r2SCAN predicts that the (100) surface of CaY2Cu3 (P4/mmm) (ending in CaY2 over 3 Cu) has a vacuum work function of 3.19 eV. r2SCAN gives the (001) surface of WAl4 (Cm) (ending in 2 Al over 2 Al) a vacuum work function of 4.20 eV. r2SCAN gives the (210) face of pyrite cobalt disulphide (top layer S, then S and Co) a vacuum work function of 5.37 eV. r2SCAN gives the (111) face of Ni3CoSi8 (Pm-3m) (top layer 4 Si, then CoNi3) a vacuum work function of 4.83 eV. r2SCAN predicts that the (021) face of Ti5B6 (Cmmm) (top layer Ti, then Ti and B) has a vacuum work function of 2.92 eV. r2SCAN+rVV10 gives the (10-11) surface of Y8P3Te4S (R-3m) (ending in half a plane of Y over PTe2S) a vacuum work function of 2.45 eV. r2SCAN predicts that the (101) face of NiSrGe3 (I4mm) (top layer a half-occupied layer of Sr, then Ge and Ge) has a vacuum work function of 2.67 eV. r2SCAN predicts that the (101) face of AlFe4Si3 (P4/mmm) (top layer a half-occupied layer of Fe, then AlSi, 2 Fe and 2 Si) has a vacuum work function of 4.59 eV. r2SCAN predicts that the (001) face of Au2PdY (Pmmn) (top layer 2 Au, then Pd) has a vacuum work function of 4.45 eV. r2SCAN+rVV10 gives the (11-20) surface of Tm6FeSb2 (P-62m) (ending in 2 Tm over FeSb2) a vacuum work function of 3.22 eV. r2SCAN gives the (010) face of Ga2Mg4Sr (Cmmm) (top layer 2 Mg, then Ga) a vacuum work function of 3.54 eV. r2SCAN gives the (001) face of Ru3SrO9 (P2_1/m) (top layer a half-occupied layer of O, then Ru2O2) a vacuum work function of 6.25 eV. r2SCAN predicts that the (101) face of GaPd5P (P4/mmm) (top layer a half-occupied layer of Pd, then Pd and Pd) has a vacuum work function of 4.48 eV. r2SCAN predicts that the (001) face of PdIr3Ba2Sb4 (P-4m2) (top layer a half-occupied layer of Ba, then Ir) has a vacuum work function of 1.97 eV. r2SCAN predicts that the (101) face of AuCuCaSi2 (I-4m2) (top layer a half-occupied layer of Ca, then Cu) has a vacuum work function of 2.72 eV. r2SCAN gives the (001) surface of CaNiZnSi2 (I-4m2) (ending in half a plane of Ca over Si) a vacuum work function of 2.88 eV. r2SCAN predicts that the (100) face of SnNbNi2 (Fm-3m) (top layer a half-occupied layer of Ni, then NbSn) has a vacuum work function of 4.67 eV. r2SCAN predicts that the (101) surface of ErPdSn (Pnma) (ending in Er2PdSn over PdSn) has a vacuum work function of 3.49 eV. r2SCAN+rVV10 gives the (100) surface of CoPtTe4 (P2/m) (ending in 2 Te over CoPt) a vacuum work function of 5.01 eV. r2SCAN gives the (017) face of Ni4Sr3Ge4 (Immm) (top layer Ni, then Ni and Ge) a vacuum work function of 3.40 eV. r2SCAN gives the (100) face of RuNbB (Pmma) (top layer a half-occupied layer of Ru, then RuNbB) a vacuum work function of 4.16 eV. r2SCAN predicts that the (010) face of ZnRhZr (Cmcm) (top layer a half-occupied layer of Zn, then Rh) has a vacuum work function of 4.26 eV. r2SCAN+rVV10 gives the (01-12) face of InScTe2 (R3m) (top layer Te, then Sc, Te and In) a vacuum work function of 4.92 eV. r2SCAN gives the (110) face of AuCu4Tb (F-43m) (top layer TbCu2Au, then 2 Cu) a vacuum work function of 3.38 eV. r2SCAN+rVV10 gives the (101) face of GaAuCu2Te4 (I-42m) (top layer Au, then Te) a vacuum work function of 5.18 eV. r2SCAN gives the (100) surface of YbNi4Au (F-43m) (ending in Au over 2 Ni) a vacuum work function of 4.87 eV. r2SCAN gives the (001) face of AlAuTa2 (I4/mmm) (top layer AuAl, then 2 Ta) a vacuum work function of 4.60 eV. r2SCAN predicts that the (114) surface of Mn3Al5 (I4/mmm) (ending in Mn3Al5 over Mn3Al5) has a vacuum work function of 4.46 eV. r2SCAN gives the (001) face of Ga7AuCa2 (P4mm) (top layer Ca, then Ga) a vacuum work function of 2.74 eV. r2SCAN+rVV10 gives the (001) face of In4Sb3Se (I-42m) (top layer a half-occupied layer of In, then SbSe) a vacuum work function of 4.44 eV. r2SCAN predicts that the (10-11) face of TaLaGe3 (P6_3/mmc) (top layer a half-occupied layer of Ge, then Ge) has a vacuum work function of 4.28 eV. r2SCAN predicts that the (101) face of ZnPd3Zr8 (P4/mmm) (top layer a half-occupied layer of Zn, then Zr) has a vacuum work function of 3.40 eV.